DFT results

Formula  Symmetry  System  Method  Remark  Result
4H-SiC  -  Cl_C-V_Si associate, hk pair with h on the Si sublattice and k on the C sublattice, net magnetic moment 1 μB when the charge is +2 and 2 μB when it is +1  DD-r2SCAN  the spin is unsure; may be a broken-symmetry spin state; such values missed their lab check  vertical emission energy if radiative (electron capture at charge +2) 2.15 eV; vertical photoionization energy (electron release from charge +1) 2.79 eV; vertical emission energy if radiative (hole capture at charge +1) 0.71 eV; vertical photoionization energy (hole release from charge +2) 1.36 eV
SiH₂I₂(ads) on clean Pd(111)  -  coverage 0.95 per nm², reacted: split into SiH (on Pd), H (on Pd) and 2 × I (on Pd), 1 Si-H and 2 I-Si bonds opened  r2SCAN+rVV10  -  nonlocal dispersion term of the adsorption energy -0.82 eV
HfO₂  Pca2₁, No. 29  C_O-Ti_Hf associate, charge +1, spin 1/2, on the O site with 3 Hf at a mean 2.10 Å, about C1 symmetry, nucleus: O with 2 Hf at 2.03 to 2.08 Å and 1 Ti at 2.17 Å, 2.78 Å from the atom with the most spin  PBEsol on HSE06 geometries  this charge is never the stable one; the electron may be partly the host's own  isotropic ¹⁷O hyperfine coupling a -5.24 MHz; axial ¹⁷O hyperfine coupling b (A∥ = a + 2b) -3.39 MHz; quadrupole coupling eQVzz/h of ¹⁷O -1.76 MHz; net spin on the atom (in its Voronoi cell) 0.024 electrons
wurtzite InN  P6₃mc, No. 186  N vacancy, direction-averaged, q = +1, n_def = 1e20 cm⁻³, carrier-phonon scattering not included  HSE06 (partly with r2SCAN force constants) + T-matrix and Boltzmann transport  the same calculation in r2SCAN missed its lab check on dopants that give free carriers; the defect's scattering is probably a little low; a lower structure may have been missed; this charge state may not be the stable one  lattice thermal conductivity at 200 K 60.3 W/(m K); lattice thermal conductivity at 400 K 36.0 W/(m K); lattice thermal conductivity at 600 K 26.5 W/(m K)
gas-phase abstraction Ti(N(CH3)2)2Cl2 + OH → Ti(CH3NCH2)(N(CH3)2)Cl2 + H2O  -  -  ωB97M-V//ωB97X-D3(BJ)  -  Eckart tunneling factor at the highest transition state (100 °C) 1; Eckart tunneling factor at the highest transition state (200 °C) 1; Eckart tunneling factor at the highest transition state (300 °C) 1; Eckart tunneling factor at the highest transition state (400 °C) 1
reaction C2H4* → 2 CH2* on Si-terminated PtSi(011) (axes b < a < c) precovered with 15.8 Si per nm²  -  1.58 nm² of surface per periodic cell  rev-vdW-DF2  this method missed its lab check on clean surfaces' barriers; the surface itself rearranges; the layer rearranges into a higher form than its reference, and a lower one may exist; the barrier may be too high, as the path starts above the reactants' lowest state; the search may have missed a lower arrangement of the layer  activation barrier from the adsorbed reactant 2.39 eV
otherwise unpassivated InP(110) surface  -  reaction Al(CH3)2* → AlCH3* + CH3* (decomposition of an adsorbed fragment; the group's CH3 moves to a surface In atom that is bonded to its site, and its Al atom bonds to a surface P atom that is two bonds from its site) at two bonded surface atoms (In-CH3 and P-Al(CH3)2), cell cross-section 1.47 nm² parallel to the surface  r2SCAN+rVV10  not checked against measurements; the initial surface has a lower form; the surface rearranged as it relaxed  reaction energy 0.19 eV
amorphous indium-gallium oxide (2:1 In:Ga)  -  O atom (bonded to 3 In; 2.90 Å from the defect) at an O vacancy holding one H (charge +1; as H on metal; the missing O was bonded to 2 In and 1 Ga; nearest metals Ga at 1.9 Å, In at 2.3 Å, In at 2.6 Å, In at 3.2 Å and In at 3.4 Å)  LAK on r2SCAN geometries  such values missed their lab check; a learned potential made the glass  quadrupole coupling C_Q of ¹⁷O 3.91 MHz
Si vacancy defect near the (001) Si/HfSiO₄ interface  -  0.4 Å into the Si from interface 1, the upper (001) face of Si against HfSiO4, at a site bonded to 2 O + 2 Si  HSE06 hybrid DFT  one site in one model  net spin moment (charge state -1) 1 μB; shortest distance across the vacancy, O-Si (charge state -1) 1.71 Å; largest Hirshfeld spin of one atom, on Si (charge state -1) 0.53 μB
H₂(ads) on clean Ni(111)  -  undissociated, 1.20 molecules/nm²  r2SCAN+rVV10  partly dissociated, with a bond stretched by over 18%; at best metastable, as a reacted form is lower in r2SCAN+rVV10  shortest bond from adsorbate H to surface Ni 1.58 Å; largest change in H-H bond length on adsorption 0.136 Å
adsorbate-free hexagonal La₂O₃(0001)  -  C atom (bonded to 2 O and C, and to O and La of the surface) of intact adsorbed acetic acid, 0.83 nm⁻² coverage  r2SCAN+rVV10  at best metastable, as a reacted form is lower  shortest bond length C-O 1.35 Å; longest bond length C-O 1.48 Å; bond length C-C 1.52 Å; bond length C-O (to the surface) 1.42 Å; bond length C-La (to the surface) 3.01 Å; height above the adsorbate-free surface's top heavy atom 1.5 Å
ordered Hf₀.₅Zr₀.₅O₂  Pc, No. 7  Au_Hf center, polar orthorhombic phase, Hf and Zr in alternate (001) planes, charge -2, spin 1/2, about C1 symmetry, nucleus: O with 2 Zr at 2.13 to 2.19 Å, 1 Hf at 2.20 Å and 1 Au at 2.22 Å, 2.22 Å from the atom with the most spin  HSE06 hybrid DFT  -  principal ¹⁷O hyperfine value (smallest in size) -47.8 MHz; principal ¹⁷O hyperfine value (middle in size) -47.9 MHz; principal ¹⁷O hyperfine value (largest in size) -91.1 MHz; core-polarization part of the isotropic ¹⁷O hyperfine coupling 11.5 MHz
otherwise Cl-covered Ge(001)-2×1  -  band of the Ge-Si stretch of SiH3 bonded to Ge (one mode per cell) at the reacting site after the step SiH4(g) → SiH3* + H* (at the two atoms of one dimer (bare Ge and bare Ge)), 2.6 nm² cell  r2SCAN+rVV10  the product may have lower forms  mean length of the stretching bonds 2.397 Å; Cartesian force constant between the bond's two atoms (along the bond) 8.0 eV/Å²
one Ar atom on suspended 1H-MoS₂ monolayer with a closest-spaced top–bottom pair of S vacancies  -  at the maximum of the minimum-energy path through the sheet  r2SCAN+rVV10  bonds of the sheet break open; new bonds form within the sheet; within the noise  imaginary wavenumber along the path with the sheet held still 55 cm-1
amorphous indium gallium zinc oxide with an atomic ratio of In:Ga:Zn = 10:1:1  -  In atom (with a share of the trapped electrons; neighbours O at 2.09, 2.20, 2.31 and 2.32 Å; nearest metal In at 2.89 Å; 2.71 Å from the defect) at interstitial H (charge -1; as a hydroxyl; nearest metals Ga at 2.5 Å, In at 2.7 Å, In at 2.9 Å, In at 2.9 Å and In at 2.9 Å)  LAK ΔSCF on r2SCAN geometries  not checked against measurements; a learned potential made the glass; metals trap two of the electrons, and in HSE06 such forms are almost never as stable as charge +1; without the cell's charged background, about 0.2 eV higher per unit of positive charge  core-level In 3d binding-energy shift (relative to its element's mean in the defect-free film) -0.32 eV
amorphous indium-gallium oxide (1:1 In:Ga)  -  In atom (bonded to 6 O; 2.29 Å from the defect) at an O vacancy holding one H (charge -1; as H on metal; the missing O was bonded to 1 In and 2 Ga; nearest metals Ga at 2.0 Å, Ga at 2.2 Å, In at 2.3 Å, In at 2.8 Å and In at 3.5 Å)  HSE06 on r2SCAN geometries  such values missed their lab check, which had only other elements; a learned potential made the glass; metals trap two of the electrons, and in HSE06 such forms are almost never as stable as charge +1; includes a lasting rearrangement of the glass  quadrupole coupling C_Q of ¹¹⁵In -238 MHz